Q: What does scalar-relativistic MP2 give for an isolated Lu⁰–Hg⁰ atom pair (lowest electronic state found, classical scattering, repulsive part of the potential, vs. center-of-mass energy) (remark: not checked against measurements)?
A: The transport cross section at 100 eV is 5.58 Å² and the transport cross section at 300 eV is 3.66 Å².

Task: estimate the scalar-relativistic r2SCAN result for an isolated pair of neutral Lu atoms (lowest electronic state found, classical scattering by the repulsive part of the potential, by centre-of-mass energy) (remark: not checked against measurements).
Answer: transport cross section at 100 eV 5.03 Å², transport cross section at 300 eV 3.36 Å², transport cross section at 1000 eV 2.05 Å² and transport cross section at 3000 eV 1.22 Å²

Task: estimate the scalar-relativistic CCSD(T) result for an isolated La⁰–Re⁰ atom pair (lowest electronic state found, classical scattering, repulsive part of the potential, vs. center-of-mass energy) (remark: not checked against measurements; less sure, as one determinant describes the pair poorly).
Answer: transport cross section at 300 eV 3.71 Å²